Computed values

Task: estimate the r²SCAN + SOC result for CsReF8 (space group P4/nmm).
Answer: valence spin splitting 0.00 meV, valence spin splitting coefficient α 0.00 eV Å, conduction spin splitting 0.00 meV and conduction spin splitting coefficient α 0.00 eV Å

Task: estimate the r²SCAN + SOC result for C20H15NO3 (space group P-1).
Answer: valence spin splitting 0.00 meV, valence spin splitting coefficient α 0.00 eV Å, conduction spin splitting 0.00 meV and conduction spin splitting coefficient α 0.00 eV Å

Task: estimate the r²SCAN + SOC result for barium sulfate (BaSO₄) (space group P2₁/c).
Answer: valence spin splitting 0.00 meV, valence spin splitting coefficient α 0.00 eV Å, conduction spin splitting 0.00 meV and conduction spin splitting coefficient α 0.00 eV Å

Q: What does r²SCAN + SOC give for SrLaAuTe₃ (space group Pnma)?
A: The valence spin splitting is 0.00 meV, the valence spin splitting coefficient α is 0.00 eV Å, the conduction spin splitting is 0.00 meV and the conduction spin splitting coefficient α is 0.00 eV Å.

Q: What does r²SCAN + SOC give for FrBrF₂ (space group R3̄m)?
A: The valence spin splitting is 0.00 meV, the valence spin splitting coefficient α is 0.00 eV Å, the conduction spin splitting is 0.00 meV and the conduction spin splitting coefficient α is 0.00 eV Å.

Task: estimate the r²SCAN + SOC result for CsYTe₂ (space group R3̄m).
Answer: valence spin splitting 0.00 meV, valence spin splitting coefficient α 0.00 eV Å, conduction spin splitting 0.00 meV and conduction spin splitting coefficient α 0.00 eV Å

Task: estimate the r²SCAN + SOC result for C₁₃H₉NO₄ (space group P1̄).
Answer: valence spin splitting 0.00 meV, valence spin splitting coefficient α 0.00 eV Å, conduction spin splitting 0.00 meV and conduction spin splitting coefficient α 0.00 eV Å

Q: What does r²SCAN + SOC give for Ba₄SbAsO (space group I4mm)?
A: The valence spin splitting is 0.00 meV and the conduction spin splitting is 0.00 meV.

Q: What does r²SCAN + SOC give for Cs₂RbGaO₃ (space group C2/m)?
A: The valence spin splitting is 0.00 meV, the valence spin splitting coefficient α is 0.00 eV Å, the conduction spin splitting is 0.00 meV and the conduction spin splitting coefficient α is 0.00 eV Å.

Task: estimate the r²SCAN + SOC result for KAgB₂Br₈ (space group R3̄).
Answer: valence spin splitting 0.00 meV, valence spin splitting coefficient α 0.00 eV Å, conduction spin splitting 0.00 meV and conduction spin splitting coefficient α 0.00 eV Å

Task: estimate the r²SCAN + SOC result for lithium chlorosulfonate (LiSO₃Cl) (space group C2/m).
Answer: valence spin splitting 0.00 meV, valence spin splitting coefficient α 0.00 eV Å, conduction spin splitting 0.00 meV and conduction spin splitting coefficient α 0.00 eV Å

Q: What does r²SCAN + SOC give for K₂SiSeS₂ (space group C2/m)?
A: The valence spin splitting is 0.00 meV, the valence spin splitting coefficient α is 0.00 eV Å, the conduction spin splitting is 0.00 meV and the conduction spin splitting coefficient α is 0.00 eV Å.

Task: estimate the r²SCAN + SOC result for Al(H₂PO₂)₃ (space group C2/c).
Answer: valence spin splitting 0.00 meV, valence spin splitting coefficient α 0.00 eV Å, conduction spin splitting 0.00 meV and conduction spin splitting coefficient α 0.00 eV Å

Q: What does r²SCAN + SOC give for SnAt₂ (space group P6₃mc)?
A: The valence spin splitting is 4 meV, the valence spin splitting coefficient α is 0.26 eV Å, the conduction spin splitting is 2 meV and the conduction spin splitting coefficient α is 0.24 eV Å.

Q: What does r²SCAN + SOC give for C10H10Br4 (space group P21/c)?
A: The valence spin splitting is 0.00 meV, the valence spin splitting coefficient α is 0.00 eV Å, the conduction spin splitting is 0.00 meV and the conduction spin splitting coefficient α is 0.00 eV Å.

Q: What does r²SCAN + SOC give for RbKRh2O4 (space group P-6m2)?
A: The valence spin splitting is 0.00 meV and the conduction spin splitting is 0.00 meV.